{"formula": "a-SiO2 (4.1 OH/nm²)", "case": "C atom (in C5H5Zr; bonded to H, 2 C and Zr; one of 5 alike) of the adsorbed product of the step O-H* + (O)2Zr(C5H5)(NMe2)* → (O)3Zr(C5H5)* + HNMe2 (earlier: ZrCp(NMe2)3 binds at O-H and loses NMe2 as HNMe2, then the grafted group loses NMe2 as HNMe2 to another O-H), θ = 0.69 nm⁻²", "xc": "HSE06 ΔSCF on r2SCAN+rVV10 geometries", "remark": "not checked against measurements; one small patch, and a learned potential made the glass; the surface is metastable, as it has a lower form; the product may have lower forms", "C 1s core-level shift (CLS) vs. C bonded to H, 2 C and Zr in gas-phase ZrCp(NMe2)3 [eV]": 0.73}
{"formula": "Ru(0001) (clean)", "case": "band of the symmetric N-H stretch of NH2 bonded to two Ru (one mode per cell) at the reacting site before the step NH2* → NH* + H* (earlier: NH2 is adsorbed alone), 1.0 nm² surface cell", "xc": "rev-vdW-DF2", "remark": "such values missed their lab check in r2SCAN+rVV10", "ω_harm [cm^-1]": 3296}